cobalt metaborate (No. 82), double counting: following, kelvin: 600 by PBEsol+DMFT at 600 K, paramagnetic => paramagnetic DFT+DMFT gap 5.3 eV, largest screened local moment along one axis from paramagnetic DMFT 2.9 Bohr magnetons, maximum DMFT instantaneous local moment √⟨m_z²⟩ 2.90 Bohr magnetons